Calculated properties

- ordered LiGa₀.₅Al₀.₅O₂ (C2/m, no. 12), +3% biaxial strain in (001), no Poisson relaxation: GGA-PBE energy relative to the unstrained structure 13.42 meV/atom, average in-plane stress (σxx + σyy)/2 (tensile > 0) 7.962 GPa
- ordered W₀.₆Mo₀.₄Si₂ (C2/m, no. 12), uniaxially strained by -0.5% along [001]: PET-OMAD-S (machine-learned potential) energy relative to the unstrained structure 0.363 meV/atom, uniaxial normal stress (compression negative) -1.788 GPa
- ordered Ge₀.₅Si₀.₅O₂ (I-4, no. 82), ε_biax = -1.2% in the (110) plane: PET-OMat-S (machine-learned potential) energy relative to the unstrained structure 1.134 meV/atom, average in-plane stress (σxx + σyy)/2 (tensile > 0) -0.920 GPa
- fergusonite YNbO₄ (C2/c, no. 15), uniaxially strained by -1.6% along [100]: GGA-PBEsol energy relative to the unstrained structure 1.701 meV/atom, uniaxial normal stress (compression negative) -2.821 GPa
- In5AlN6 (P3m1), +0.75% biaxial strain in the (0001) plane: PET-MAD-S 1.6 (machine-learned potential) energy relative to the unstrained structure 1.372 meV/atom, average in-plane stress (σxx + σyy)/2 (tensile > 0) 1.974 GPa
- InTe (Fm-3m, no. 225), uniaxially strained by -3% along [001]: r2SCAN meta-GGA (remark: doubtful) energy relative to the unstrained structure 8.411 meV/atom
- ordered Hf₀.₂₅Zr₀.₂₅Ti₀.₅O₂ (Pm, no. 6), +2% [001] uniaxial strain, lateral dimensions fixed: MACE-MPA-0+D3(BJ) (machine-learned potential) energy relative to the unstrained structure 3.167 meV/atom, uniaxial normal stress (compression negative) 2.640 GPa
- SnO, isolated sheet, uniaxial Δa/a0 = -1%, with a the shortest lattice vector: r2SCAN meta-GGA energy relative to the unstrained structure -0.028 meV/atom, uniaxial stress as force per unit width (positive for tension) -0.011 N/m